DFT results

compound	space group	case	method	remark	result
Y3Pd2Cu	P4/mmm	-	r2SCAN+SOC	-	density of states within about 0.2 eV of the Fermi level 0.569 states/eV per atom
ScAgSi	P-6m2	-	HSE06	-	volume 18 Å³ per atom
rhombohedral Mg2TiGeSe6	R3	-	vdW-DF-cx	-	density of states within about 0.2 eV of the Fermi level 0.169 states/eV per atom
ScInGa2N4	R-3m	+2.4% biaxial strain in the (0001) plane, other dimensions held	PBEsol	-	energy relative to the unstrained cell 18.77 meV/atom; mean in-plane stress, positive in tension 11.32 GPa
orthorhombic MgZn3O4	Pmmm	-	r2SCAN	-	mean lattice thermal conductivity at 300 K 11.32 W/(m K); mean lattice thermal conductivity at 300 K with a single isotope of each element 11.46 W/(m K)
trigonal Sr2CoZnO2Se2	P3m1	-	LDA+U	not the ground state	largest spin moment on one atom 2.457 μB
orthorhombic AlB2P2As	Imm2	(100) plane strained biaxially by +1%	r2SCAN	without LO-TO splitting	highest zone-center phonon frequency 702 cm⁻¹
cubic Nd3PbN	Pm-3m	-	PBEsol	-	net magnetic moment 2.2 μB per atom